splitting of adsorbed CNH into adsorbed CN and one hydrogen adatom on the silicon-terminated (210) face of HfSi (axis lengths b < c < a) by RPBE//rev-vdW-DF2 (remark: not checked against measurements) -> ΔEr (each adsorbed species calculated separately) 0.05 eV
elementary step CH₃C(CH)OH* + * → CH₃C(CH)O* + H* on Ir(100) by RPBE//rev-vdW-DF2 (remark: not checked against measurements) -> ΔEr (each adsorbed species calculated separately) -0.62 eV
(110) MgF₂ surface, ligand transfer F* + SiCl3(CH3) → Cl* + SiFCl2(CH3), which hands Cl to a top Mg atom (originally bonded to 5 F), 1.58 nm² surface cell by r²SCAN+rVV10 (remark: not checked against measurements; the ligand ends on another atom) -> reaction energy ΔE = E(separated products) − E(separated reactants) -0.17 eV, E_des(product) 0.53 eV
reaction Al(C2H5)2(EtCp)* → Al(C2H5)2* + (EtCp)* on Al-terminated NiAl(100) by rev-vdW-DF2 (remark: this method puts whole depositions too far uphill; an adsorbate's ring lies on the surface, and has nearly left its metal) -> ΔEr (each adsorbed species calculated separately) -0.73 eV
CH₃CH₂CH₂(ads) → CH₃CHCH₂(ads) + H(ads) on HfN(100) with mixed Hf/N termination by RPBE//rev-vdW-DF2 (remark: not checked against measurements) -> ΔEr (each adsorbed species calculated separately) 0.37 eV
decomposition of adsorbed Mo(CO)₂ to adsorbed Mo(CO) and adsorbed CO on Mo(110) with 11.6 preadsorbed C atoms per nm², surface cell area 1.12 nm² by rev-vdW-DF2 (remark: this method puts whole depositions too far uphill; the surface itself rearranges; the layer rearranges into a lower form than its reference; the layer has a lower arrangement that the search missed; the search may have missed a lower arrangement of the layer; may include a further rebuilding of the surface) -> ΔEr (each adsorbed species calculated separately) 0.49 eV
Si₀.₅Ge₀.₅(100)-(2×1):Cl (one Cl per dimer atom), etch step (*Si)SiCl3 → *SiCl + SiCl2(g) (SiCl2 leaving; once the site has reacted with 2 HCl), Si centre, initial d(Si–Cl) = 2.04, 2.04, 2.04 Å, d(Si–Si) = 2.38 Å, breaking the bonds initially 2.04 and 2.38 Å long, 1.22 nm² cell by HSE06-D3(BJ)//r²SCAN+rVV10 (remark: r2SCAN+rVV10 missed its lab check on desorption; includes the strain of a crowded layer; may include the relief of strain in an etched pit; one random arrangement of the alloy) -> ΔE_rxn (to separated products) 1.68 eV, E_des of the gaseous product 0.44 eV
the reaction SiBr3CH3* → SiBr3* + CH3* on Si/Ti-terminated C54-TiSi2(131) (axes a < b < c) by rev-vdW-DF2 (remark: not checked against measurements) -> ΔEr (each adsorbed species calculated separately) -1.19 eV
clean m-HfO₂(1̄11), etch step *HfCl + HCl(g) → *HfCl-Cl + H (on 1 O), where Cl is shared with Hf (HCl splitting its H-Cl bond; once the site has reacted with 1 HCl), 1.31 nm² surface cell by r²SCAN+rVV10 (remark: not checked against measurements; other bonds change too; the product isn't quite the equation's) -> reaction energy relative to the separated reactants -1.05 eV
a-SiO₂ surface with an areal OH density of 4.1 × 10¹⁴ cm⁻², reaction O-H* + O-Al(NMe2)2* → (O)2Al(NMe2)* + HNMe2 (later ligand exchange; following O-H* + Al(NMe2)3 → O-Al(NMe2)2* + HNMe2; the grafted Al is bonded to one O and one OH of the surface), 1.45 nm² supercell by r²SCAN+rVV10 (remark: not checked against measurements; one patch of a glass that a learned potential made) -> ΔE_rxn to the separated products at the best site found 0.70 eV
reaction Al(N(CH3)2)(CH3)* → Al(N(CH3)2)* + CH3* on Al-terminated D023-ZrAl3(110) by RPBE//rev-vdW-DF2 (remark: this method puts whole depositions too far uphill) -> ΔEr (each adsorbed species calculated separately) 0.57 eV
bond-breaking step CH₃C(C)CH* → CH₃CC* + CH* on the Al/Cu-terminated (101) slab of θ-CuAl₂ by RPBE//rev-vdW-DF2 (remark: not checked against measurements) -> ΔEr (each adsorbed species calculated separately) 1.17 eV
reaction Al(CH₃)₃* → Al(CH₃)₂* + CH₃* on Al/Rh-terminated RhAl(110) precovered with 7.9 CH₃ per nm², surface cell area 1.01 nm² by RPBE//rev-vdW-DF2 (remark: this method puts whole depositions too far uphill; an adsorbed state may be short-lived) -> ΔEr (each adsorbed species calculated separately) 2.74 eV
the reaction N2O* → N2* + O* on Ru(0001) precovered with 1.9 (MeCp) per nm², 1.59 nm² cell by r²SCAN+rVV10//rev-vdW-DF2 (remark: not checked against measurements) -> ΔEr (each adsorbed species calculated separately) -2.89 eV
SiH₂I₂* → SiHI₂* + H*, Ni/Si-terminated NiSi(111), 1.9 acac nm⁻² precoverage, 1.54 nm² cell, acac: acetylacetonate by rev-vdW-DF2 (remark: not checked against measurements) -> ΔEr (each adsorbed species calculated separately) -1.09 eV
amorphous SiOCN network in which 11% of the atoms are hydrogen (simulation cell Si₄₀O₄₀N₁₈C₁₀H₁₄), reaction Si-C + CH3OH → Si-OCH3 + H-C of one molecule with one Si-C bond, one representative 1.88 Å bond forming angles of 106°, 106° and 129° at C, with 2 O, 1 N and 1 C substituents on the attacked Si and 2 H and 2 Si on the leaving C by rev-vdW-DF2 on r²SCAN+rVV10 geometries (remark: the same calculation in r2SCAN+rVV10 missed its lab check on reaction energies; the glass is a bond-switching model) -> energy of the product minus that of the free molecule plus the empty glass 0.62 eV